Computed values

TiSi3C4 [P-43m]
functional: LDA
remark: doubtful: it includes the strain energy of another functional's geometry
mixing energy relative to SiC and TiC in the F-43m structure: 128.6 meV atom⁻¹